A 2D form of orthorhombic F₃OOs (Cmcm) (layer number N = 1) was studied in r2SCAN+D3(BJ), where its mean nearest-neighbor separation equals 1.871 Å, its geometric thickness (center to center of the outermost atoms) equals 3.727 Å, its a equals 5.359 Å and its cell length b equals 5.381 Å.
Within HSE, N-site As (site 1 of 8) in rhombohedral Al₃Ga₃In₂N₈ (R3m) (doped with 3.12% arsenic) is found to have a theoretical largest spacing between adjacent energy levels near the Fermi level of 0.955 eV and a theoretical gap between the highest occupied and lowest unoccupied levels of 0.955 eV.
The (001) face of monoclinic Ag₄In₂Zn (C2/m) (slab thickness = 14.6 Å) was studied in r2SCAN+SOC, where its work function Φ equals 3.99 eV.
Within GGA-PBEsol, Sc-site Mo (site 1 of 2) in orthorhombic scandium sesquisulfide (Sc₂S₃) (Fddd) (site fraction 1/16) is found to have a total magnetic moment per cell of 3 Bohr magnetons and a highest spin magnetic moment among all atomic sites of 1.710 Bohr magnetons.
monoclinic CoNiPd (C2/m) was studied in PET-OMat-S (machine-learned potential), where its ΔHf equals 0.02 eV atom⁻¹.
Within r²SCAN, Ag-site Mg (5-fold site) in triclinic disilver dimolybdate (Ag₂Mo₂O₇) (P1̄) (site fraction 1/8) is found to have a substitution energy E_sub of -4.06 eV.
A sheet of IrNiSe4 (C2/m) (1 layer) was studied in HSE06+D3(BJ) (remark: doubtful: it includes the strain energy of another functional's geometry), where its ΔHf equals -0.12 eV atom⁻¹.
Within MACE-MPA-0 (machine-learned potential), neutral P on the Pd site in tetragonal GePPd₂Sr (I4mm) (vs. pure elements, 25 atoms/cell) is found to have an energy of formation of 1.52 eV.